{"formula": "CdMgO2", "sg": "No. 160", "xc": "PBEsol", "remark": "without LO-TO splitting", "top optical phonon [cm⁻¹]": 551}
{"formula": "delta-Al3Ni2", "case": "under +2.25% shear between [0001] and [11-20]", "xc": "PBEsol", "remark": "without LO-TO splitting", "top optical phonon [cm⁻¹]": 385}
{"formula": "AuNiTi2", "sg": "No. 99", "xc": "PBEsol", "remark": "without LO-TO splitting", "top optical phonon [cm⁻¹]": 301}
{"formula": "Ba2STe", "sg": "No. 123", "xc": "SG4", "remark": "without LO-TO splitting", "top optical phonon [cm⁻¹]": 135}